Within one-shot HSE06 on r²SCAN+rVV10 orbitals and geometries, a free-standing (100) film of 6 cation layers cut from polar orthorhombic (Pca21) HfO2 (polar axis c, 1×2 cell, bare, doped with 2 Gd for Hf and 1 O vacancy per 51 Å² cell, dopants in the middle layers) (remark: not checked against measurements; the doped film is only metastable) is found to have a dopant solution energy (bixbyite Gd2O3 consumed, monoclinic HfO2 formed) of 0.723 eV per Gd. a free-standing (100) film of 6 cation layers cut from polar orthorhombic (Pca21) ZrO2 (polar axis c, 1×2 cell, bare, doped with 2 Gd for Zr and 1 O vacancy per 51 Å² cell, dopants in the second cation layer) was studied in LDA on r²SCAN+rVV10 geometries (remark: not checked against measurements; the doped film is only metastable), where its dopant solution energy (bixbyite Gd2O3 consumed, monoclinic ZrO2 formed) equals 0.296 eV per Gd and its change in the vacuum level difference across the slab relative to the undoped slab (surface closer to the dopants minus surface farther away) equals -0.36 eV.